Computed values

| compound | space group | functional | result |
|---|---|---|---|
| Lu2VAsO8 | I-4m2 | PBEsol | mass density 6.587 g/cm^3; mean distance to the closest neighbouring atom 1.798 Å; cell parameter a 6.995 Å; unit-cell parameter c 6.221 Å; average distance between V and its 4 nearest neighbours 1.709 Å; average distance between As and its 4 nearest neighbours 1.708 Å |
| ordered Si0.5Sn0.5 | R-3m, rhombohedral | PBEsol | mass density 4.568 g/cm^3; mean distance to the closest neighbouring atom 2.539 Å; cell parameter a 4.175 Å; unit-cell parameter c 21.21 Å; average Sn-site bond length (4 nearest neighbors) 2.688 Å |